Simulation summary

Ti5(CN2)N5 (#47) (compare: mixture) was studied in BEEF-vdW against the same mixture, where its energy in BEEF-vdW above the mixture of its competing phases equals 92 meV per atom.